First-principles data

monolayer MoxW1−xTe2 (x = 0.25) stacked on monolayer GaS
functional: r2SCAN+rVV10 with HSE06 band edges
conduction-band edge of Mo0.25W0.75Te2 above that of GaS: -0.0657 eV

MoTe2 on HfNBr
functional: r2SCAN+rVV10 with HSE06 band edges
conduction-band edge of MoTe2 above that of HfNBr: 0.361 eV

monolayer PtSe2 stacked on monolayer CdPSe3
functional: r2SCAN+rVV10 with HSE06 band edges
conduction-band edge of PtSe2 above that of CdPSe3: -0.203 eV

CdPSe3 on SnS
functional: r2SCAN+rVV10 with HSE06 band edges
conduction-band edge of CdPSe3 above that of SnS: -0.871 eV